Computed values

At the r²SCAN level, Zn$_2$PtO$_4$ (P1) shows a net moment of 0.00 μB per atom.
According to r²SCAN, the (010) surface of Na2Ge2O5 (Ima2) has a surface energy of 1.06 J/m².
At the r2SCAN+U level, Co3As2O6 (Pbam) shows a computed least direct gap of 3.47 eV.
At the r²SCAN level, rhombohedral alite (tricalcium silicate) shows a bulk modulus of 109 GPa.
According to r²SCAN, RbBa$_3$Sr$_4$Ir$_4$Ta$_4$O$_{24}$ (P$\bar{4}$3m) has a density of 8.73 g/cm³, an energy above competing phases of 32 meV/atom, a cohesive energy of 6.15 eV/atom and a states at Fermi level of 0.28 per eV per atom.
According to r²SCAN, TaNiSb2 (Pnma) has a volume of 18.8 Å³ per atom.
According to r²SCAN, LiAgMgZn3Al2O8 (P2) has a volume of 11.6 Å³ per atom.
At the r2SCAN+rVV10 level, Li$_2$PtSn (F$\bar{4}$3m) shows a volume of 15.5 Å³ per atom.
According to r²SCAN, RbUN$_2$F (P4/mmm) (face: (0 0 1)) has a mean surface energy of the equilibrium shape of 0.70 J/m², a share of the equilibrium shape on its main form of face of 33 %, a flatness of the equilibrium shape of 1.29, an elongation of the equilibrium shape of 1, a sphericity of the equilibrium shape of 0.91 and a formation energy of a 5 nm particle of -1.733 eV per atom.
According to HSE06+D3, PbPdO$_3$ (R$\bar{3}$) has an energy of formation of -0.58 eV per atom.
According to r²SCAN, Zr$_{15}$Co$_{13}$Bi$_{15}$ (Imm2) has a bulk modulus of 122 GPa.
According to PET-MAD, by classical dynamics at 300 K, Sc$_6$(CN$_2$)$_3$N$_4$ (C2/m) (temperature: 1600) has a linear thermal expansion at 300 K in dynamics under a universal potential of 10.1 10⁻⁶/K.
At the r2SCAN+rVV10 level, Li$_2$Mg$_{22}$N$_7$F$_{25}$ (Pmm2) shows a computed band gap of 3.94 eV.
According to r²SCAN, CsLuO$_2$ (R$\bar{3}$m) has a net moment of 0.00 μB per atom.
According to GGA-PBEsol, Ca$_2$Zr$_3$Ge$_4$ (P2$_1$/c) has a net moment of 0.00 μB per atom.
According to r²SCAN, NaLaSi$_4$ (P$\bar{3}$m1) has a bulk modulus of 53 GPa.
At the HSE level, Rb2K4Mg3Si3Te6Se6 (Cmm2) shows a computed band gap of 2.58 eV.
According to r2SCAN+rVV10, CaSnTeO$_6$ (Pna2$_1$) has an energy of formation of -2.02 eV per atom.
According to r²SCAN, the (001) surface of Be11CrSe12 (Fdd2) (remark: perhaps lowered by a distortion) has a surface energy of 0.09 J/m².
At the r2SCAN+rVV10 level, a (001)-oriented ordered Cd$_{0.5}$Zn$_{1.5}$AsCl surface (Pmc2$_1$) shows a surface energy of 0.28 J/m².
According to r2SCAN+rVV10, a neutral vacancy on the tellurium sublattice in Cs$_5$LaBi$_4$Te$_{10}$ (Cmcm) (Te-rich limit) has a defect formation energy of 2.38 eV.
At the r²SCAN level, a (001)-oriented NaHf$_2$Ta$_4$Bi$_2$ surface (Pmmm) shows a work function of 2.74 eV.
According to r2SCAN+rVV10, LiMoO$_3$ (P$\bar{1}$) has a volume of 10.4 Å³ per atom.
At the r²SCAN level, a (001)-oriented Ta$_4$Co$_3$Au$_2$ surface (I4/mmm) shows a surface energy of 1.08 J/m².